Within BEEF-vdW, triclinic ordered PtSe0.5STe0.5 (P1, triclinic) (remark: doubtful: it includes the strain energy of another functional's geometry) is found to have an energy relative to the composition-weighted average of Pt2Se3Te and Pt2S3Te in their Cm forms of 12.00 meV atom⁻¹.